First-principles data

Within r²SCAN, polar orthorhombic (Pca21) ZrO2 with Gd on 6.25% of the cation sites, Ga on 6.25% of the cation sites and compensating vacancies on 3.12% of the O sites (stress-free, one quasi-random Zr28Gd2Ga2O62 cell) (remark: not checked against measurements; uncertain, as one strain is very soft) is found to have an isotropic aggregate bulk modulus, (KV + KR)/2 of 163 GPa and a shear modulus (Voigt–Reuss–Hill average) of 57 GPa.

polar orthorhombic (Pca21) Hf0.5Zr0.5O2 with Ga on 6.25% of the cation sites and compensating vacancies on 1.56% of the O sites (stress-free, one quasi-random Hf15Zr15Ga2O63 cell) was studied in r2SCAN+rVV10 (remark: not checked against measurements), where its isotropic aggregate bulk modulus, (KV + KR)/2 equals 206 GPa and its shear modulus (Voigt–Reuss–Hill average) equals 97 GPa.

Within r2SCAN+rVV10, polar orthorhombic (Pca21) ZrO2 with Mg on 3.12% of the cation sites and W on 3.12% of the cation sites (stress-free, one quasi-random Zr30MgWO64 cell) (remark: not checked against measurements) is found to have an isotropic aggregate bulk modulus, (KV + KR)/2 of 198 GPa and a shear modulus (Voigt–Reuss–Hill average) of 105 GPa.

Within r²SCAN, polar o-ZrO2 with 6.25% of the cations replaced by La, placed by filling adjacent cation planes normal to its b axis in turn, and 1.56% of the O sites vacant for compensation (fully relaxed Zr30La2O63 supercell) (remark: not checked against measurements) is found to have an isotropic aggregate bulk modulus, (KV + KR)/2 of 189 GPa and a shear modulus (Voigt–Reuss–Hill average) of 95 GPa.